Simulation summary

ordered NiGe0.25Si0.75 [R3, rhombohedral], +3% (10-10) biaxial strain | PET-OMat-S (machine-learned potential) | energy relative to the unstrained cell: 13.12 meV/atom | mean in-plane stress, positive in tension: 5.729 GPa
CoB [Pnma, orthorhombic], ε_[100] = -1.2%, uniaxial | PBEsol | energy relative to the unstrained cell: 1.099 meV/atom | uniaxial stress, positive in tension: -3.792 GPa
Re2MoO9 [P4/mmm, tetragonal], uniaxial ε_[110] = -3%, ε_⊥ = 0 | MACE-MPA-0 (machine-learned potential) | energy relative to the unstrained cell: 14.46 meV/atom | uniaxial stress, positive in tension: -11.55 GPa
CdHgSe2 [P-4m2], -4.5% biaxial strain in the (001) plane | PET-OMat-S (machine-learned potential) | energy relative to the unstrained cell: 15.98 meV/atom | mean in-plane stress, positive in tension: -1.933 GPa
Zn2SnGeO6 [R3], -4.5% biaxial strain in the (0001) plane, other dimensions held | rigid-ion Morse (force field) | energy relative to the unstrained cell: 72.77 meV/atom | mean in-plane stress, positive in tension: -28.24 GPa
Ga5AlPAs5 [P3m1, trigonal], uniaxial ε_[1-100] = +1.5%, ε_⊥ = 0 | SevenNet-0 (machine-learned potential) | energy relative to the unstrained cell: 1.620 meV/atom | uniaxial stress, positive in tension: 1.474 GPa
Si2GeO6 [C222], -3% biaxial strain in the (100) plane | CHGNet 0.3.0 (machine-learned potential) | energy relative to the unstrained cell: 12.42 meV/atom | mean in-plane stress, positive in tension: -4.405 GPa
AgCuS [Cmcm, orthorhombic], +1.5% (100) biaxial strain | PET-MAD-S 1.6 (machine-learned potential) | energy relative to the unstrained cell: 0.950 meV/atom | mean in-plane stress, positive in tension: 0.444 GPa
Fe3Ni4 [C2/m, monoclinic], -3% equibiaxial strain in (100), other strain components zero | EAM (force field) | energy relative to the unstrained cell: 39.83 meV/atom | mean in-plane stress, positive in tension: -22.25 GPa
ordered SbTe0.5Se0.5 [P3m1, trigonal], -1% (0001) biaxial strain | PBE+D3(BJ) | energy relative to the unstrained cell: 1.523 meV/atom | mean in-plane stress, positive in tension: -0.829 GPa
Sn3Ge2Si [Cm, monoclinic], ε_[100] = -3.6%, uniaxial | PET-MAD-S 1.6 (machine-learned potential) | energy relative to the unstrained cell: 9.699 meV/atom | uniaxial stress, positive in tension: -3.087 GPa
Ru2GaP [P21], -2% uniaxial strain along [001] | MACE-MPA-0 (machine-learned potential) | energy relative to the unstrained cell: 2.508 meV/atom | uniaxial stress, positive in tension: -2.929 GPa
LaMnO3 [Pnma], -0.8% biaxial strain in the (001) plane | SevenNet-l3i5 (machine-learned potential) | energy relative to the unstrained cell: 0.927 meV/atom | mean in-plane stress, positive in tension: -1.456 GPa
ScAlO3 [C2/m, monoclinic], -0.75% (001) biaxial strain | LDA | energy relative to the unstrained cell: 1.343 meV/atom | mean in-plane stress, positive in tension: -2.712 GPa
Cd2MgS3 [P3m1, trigonal], +1.2% (0001) biaxial strain | PET-OMat-S (machine-learned potential) | energy relative to the unstrained cell: 2.108 meV/atom | mean in-plane stress, positive in tension: 1.112 GPa
Mg2PtPd [Fm-3m, cubic], uniaxial ε_[111] = +1%, ε_⊥ = 0 | EAM (force field) | energy relative to the unstrained cell: 1.293 meV/atom | uniaxial stress, positive in tension: 2.293 GPa
wurtzite MgS, +0.8% (0001) biaxial strain | PET-OMat-S (machine-learned potential) | energy relative to the unstrained cell: 0.767 meV/atom | mean in-plane stress, positive in tension: 0.696 GPa
C [Fd-3m, cubic], -1.5% (001) biaxial strain | PBEsol | energy relative to the unstrained cell: 9.524 meV/atom | mean in-plane stress, positive in tension: -18.61 GPa
ordered Cd0.8Hg0.2Se [I-4m2, tetragonal], +3% equibiaxial strain in (100), other strain components zero | Stillinger-Weber (force field) | energy relative to the unstrained cell: 18.86 meV/atom | mean in-plane stress, positive in tension: 3.444 GPa
Ni2AlSb [P4mm], +3% biaxial strain in the (100) plane, other dimensions held | PBE (remark: doubtful) | energy relative to the unstrained cell: 20.93 meV/atom
NiIn2SnO6 [P-6m2, hexagonal], +3.6% (0001) biaxial strain | PET-OMat-S (machine-learned potential) | energy relative to the unstrained cell: 24.62 meV/atom | mean in-plane stress, positive in tension: 7.968 GPa
Ba4Zr3SnO12 [P4/mmm, tetragonal], +2% equibiaxial strain in (001), other strain components zero | rigid-ion Morse (force field) | energy relative to the unstrained cell: 14.66 meV/atom | mean in-plane stress, positive in tension: 7.569 GPa
ordered Sn0.25Ge0.75O2 [Immm, orthorhombic], uniaxial ε_[010] = +2.4%, ε_⊥ = 0 | rigid-ion Morse (force field) | energy relative to the unstrained cell: 8.034 meV/atom | uniaxial stress, positive in tension: 10.26 GPa
ordered Sc0.5In0.5N [P4/mmm, tetragonal], ε_[110] = -0.5%, uniaxial | LAK | energy relative to the unstrained cell: 0.330 meV/atom | uniaxial stress, positive in tension: -1.481 GPa